Calculated properties

When SnHfO4 (Cmmm) (+2.4% uniaxial strain along [100]) is calculated with PET-OMAD-S (machine-learned potential) (remark: without LO-TO splitting), the highest phonon wavenumber at q = 0 (without LO–TO splitting) is 730 cm^-1.

We ran PBE on ordered In0.75Ga0.25Sb (P-43m) (remark: doubtful; without LO-TO splitting) and found that its highest phonon wavenumber at q = 0 (without LO–TO splitting) is 176 cm^-1.